DFT results

crystal  method  remark  defect segregation energy, E<sub>seg</sub>, from the NiSi<sub>2</sub> bulk to the boundary (negative for attraction) [eV]
diffusion of the pair of substitutional B and a vacancy on Si sites along the Σ3 (111)[1-10] symmetric tilt grain boundary in fluorite NiSi2  GGA-PBEsol  not checked against measurements  0.84